Compound  Space group  System  Functional  Density of states within about 0.4 eV of the Fermi level [states/eV per atom]  Energy relative to the unstrained cell [meV/atom]  Mean in-plane stress, positive in tension [GPa]
Mg4Sc6HfZr  I4/mmm  +1% biaxial strain in the (001) plane  GGA-PBEsol  1.123  0.844  0.674